DFT results

RbYS4 (P4/nbm, No. 125), at a temperature of 300 K | r²SCAN | median speed of heat-carrying phonons along the lowest-κ direction 1.9 km s⁻¹ | κ-weighted median phonon lifetime for transport along the least conductive direction 13 ps
WTeSe (P-6m2, No. 187), at a temperature of 600 K | r²SCAN+rVV10 | median speed of heat-carrying phonons along the lowest-κ direction 1.3 km s⁻¹ | κ-weighted median phonon lifetime for transport along the least conductive direction 53 ps
Bi3Se4Br (C2/m, No. 12), at a temperature of 600 K | r²SCAN+rVV10 | median speed of heat-carrying phonons along the lowest-κ direction 1.0 km s⁻¹ | κ-weighted median phonon lifetime for transport along the least conductive direction 11 ps
TaS4 (C2/c), at 300 K | r²SCAN+rVV10 | median speed of heat-carrying phonons along the lowest-κ direction 1.0 km s⁻¹ | κ-weighted median phonon lifetime for transport along the least conductive direction 23 ps
Pb2O3 (R-3, No. 148), at a temperature of 300 K | r²SCAN+rVV10 | median phonon group velocity (heat-carrying modes, κ_max direction) 1.4 km s⁻¹ | κ-weighted median phonon lifetime for transport along the most conductive direction 19 ps
Ga2P3O9F3 (P63/m, No. 176), at a temperature of 300 K | r²SCAN | median speed of heat-carrying phonons along the lowest-κ direction 1.9 km s⁻¹ | κ-weighted median phonon lifetime for transport along the least conductive direction 5.6 ps
BaCo(PO4)2 (R-3, No. 148), at a temperature of 300 K | r²SCAN+U | median phonon group velocity (heat-carrying modes, κ_max direction) 2.2 km s⁻¹ | κ-weighted median phonon lifetime for transport along the most conductive direction 4.8 ps
LiH2C5O4 (P-1), at 300 K | r²SCAN | median speed of heat-carrying phonons along the lowest-κ direction 1.2 km s⁻¹ | κ-weighted median phonon lifetime for transport along the least conductive direction 4.4 ps
BaNi2V2O8 (R-3, No. 148), at a temperature of 300 K | r²SCAN+U | median speed of heat-carrying phonons along the lowest-κ direction 1.9 km s⁻¹ | κ-weighted median phonon lifetime for transport along the least conductive direction 11 ps
Yb(SeO3)Cl (Pnma, No. 62), at a temperature of 300 K | r²SCAN | median speed of heat-carrying phonons along the lowest-κ direction 1.6 km s⁻¹ | κ-weighted median phonon lifetime for transport along the least conductive direction 6.4 ps
clinopyroxene ZnSiO3 (C2/c), at 600 K | r²SCAN | median speed of heat-carrying phonons along the lowest-κ direction 2.1 km s⁻¹ | κ-weighted median phonon lifetime for transport along the least conductive direction 2.0 ps
Cs4Pa3O10 (I4/mmm, No. 139), at a temperature of 600 K | r²SCAN | median phonon group velocity (heat-carrying modes, κ_max direction) 1.9 km s⁻¹ | κ-weighted median phonon lifetime for transport along the most conductive direction 2.6 ps